Simulation summary

## Ba3ScTi2O9 [P-3m1]
HSE results
remark: doubtful: the cell isn't fully relaxed
density of states within about 0.4 eV of the Fermi level: 0.171 states/eV per atom
spin polarisation near the Fermi level: -87.81 %
largest spin moment on one atom: 0.313 μB

## TaNb₂N₃ [Imm2, No. 44], neutral tantalum-site vacancy (V_{Ta}), 24-atom simulation cell
r²SCAN results
density of states within about 0.4 eV of the Fermi level: 0.256 states/eV per atom

## Ti₅Sn₃ [P6₃/mcm, No. 193], antimony substitutional on tin (Sb_{Sn}), substitution level 1/12
r²SCAN results
density of states within about 0.4 eV of the Fermi level: 0.845 states/eV per atom

## ZrMoSeTe3 [P3m1], neutral Mo vacancy, 24-atom cell
r²SCAN+rVV10 results
density of states within about 0.4 eV of the Fermi level: 0.565 states/eV per atom

## Co5NiAg2 [Cm], neutral Co vacancy (site 2 of 5), 24-atom cell
HSE results
density of states within about 0.4 eV of the Fermi level: 0.278 states/eV per atom
spin polarisation near the Fermi level: -23.87 %
net spin moment of the cell: 30.62 μB
largest spin moment on one atom: 2.215 μB

## In₂GaBSb₄ [Pmm2, No. 25], lead substitutional on indium (Pb_{In}), substitution level 1/8
r²SCAN+SOC results
density of states within about 0.4 eV of the Fermi level: 0.166 states/eV per atom

## Y₄GaN₃ [P6₃/mmc, No. 194], neutral yttrium-site vacancy (V_{Y}) (6-fold site), 48-atom simulation cell
HISS results
remark: doubtful
density of states within about 0.4 eV of the Fermi level: 0.131 states/eV per atom

## Zr₇CrN₈ [R3̄m, No. 166]
r²SCAN+rVV10 results
density of states within about 0.4 eV of the Fermi level: 0.310 states/eV per atom
spin polarisation near the Fermi level: -5.96 %
largest spin moment on one atom: 2.372 μB

## Zr₅Sn₄ [P6₃/mcm, No. 193], lead substitutional on tin (Pb_{Sn}) (8-fold site), dopant: Pb, 12.5%
HSE results
density of states within about 0.4 eV of the Fermi level: 0.446 states/eV per atom

## Zr₆RhSb₂ [P31m, No. 157], neutral zirconium-site vacancy (V_{Zr}) (13-fold site), 27-atom simulation cell
HSE results
density of states within about 0.4 eV of the Fermi level: 0.690 states/eV per atom

## Hf₃Ti₂Se₉Te [P3m1, No. 156], niobium substitutional on hafnium (Nb_{Hf}) (site 1 of 3), substitution level 1/9
HSE06+D3(BJ) results
density of states within about 0.4 eV of the Fermi level: 0.218 states/eV per atom

## Ca₂Zn₃GaGe₄ [P4̄m2, No. 115], neutral carbon in an interstitial position (Cᵢ), 30-atom simulation cell
r²SCAN results
density of states within about 0.4 eV of the Fermi level: 0.213 states/eV per atom

## SrYAu₂Zn₂ [C2/m, No. 12]
GGA-PBEsol results
density of states within about 0.4 eV of the Fermi level: 0.646 states/eV per atom
shear modulus (Hill average): 20.41 GPa
Young's modulus (Hill average): 55.44 GPa
Poisson's ratio (Hill average): 0.358
longitudinal speed of sound in a polycrystal: 3.248 km/s
transverse speed of sound in a polycrystal: 1.528 km/s

## RuCoGaSi [F4̄3m, No. 216], neutral cobalt-site vacancy (V_{Co}), 32-atom simulation cell
HISS results
density of states within about 0.4 eV of the Fermi level: 0.183 states/eV per atom

## Mg₂PtGaO₆ [R3, No. 146]
optB88-vdW results
density of states within about 0.4 eV of the Fermi level: 0.446 states/eV per atom

## Ba₂Cu₄GeSb₃ [P4̄m2, No. 115], neutral antimony-on-copper antisite defect (Sb_{Cu}) (site 1 of 3), 30-atom simulation cell
HSE12 results
density of states within about 0.4 eV of the Fermi level: 0.264 states/eV per atom

## Ba₂SrGe₆ [Immm, No. 71], potassium substitutional on strontium (K_{Sr}), substitution level 1/4
GGA-PBEsol results
density of states within about 0.4 eV of the Fermi level: 0.304 states/eV per atom

## NbCo7 [Fm-3m], neutral Co vacancy (next to 12 Co), 32-atom cell
GGA-PBEsol results
density of states within about 0.4 eV of the Fermi level: 1.194 states/eV per atom
spin polarisation near the Fermi level: -47.75 %
net spin moment of the cell: 33.6 μB
largest spin moment on one atom: 1.874 μB

## Ta₂Si [I4/mcm, No. 140], platinum substitutional on tantalum (Pt_{Ta}), substitution level 1/16
BEEF-vdW results
density of states within about 0.4 eV of the Fermi level: 0.565 states/eV per atom

## Zr7Te [Fm-3m]
r²SCAN+SOC results
density of states within about 0.4 eV of the Fermi level: 1.125 states/eV per atom

## Sc₂FeS₄ [I4₁/amd, No. 141]
OFR2 results
density of states within about 0.4 eV of the Fermi level: 0.340 states/eV per atom
spin polarisation near the Fermi level: -95.39 %
largest spin moment on one atom: 3.262 μB

## Hf4GaAsN2 [P-6m2]
MS-PBEl results
density of states within about 0.4 eV of the Fermi level: 0.295 states/eV per atom

## V₁₀Ga₆C [P3̄1m, No. 162], tantalum substitutional on vanadium (Ta_{V}) (site 1 of 3), substitution level 1/20
SG4 results
density of states within about 0.4 eV of the Fermi level: 0.757 states/eV per atom

## Pd₅CdP [P4/mmm, No. 123], neutral nitrogen in an interstitial position (Nᵢ), 28-atom simulation cell
SCAN+rVV10 results
density of states within about 0.4 eV of the Fermi level: 0.318 states/eV per atom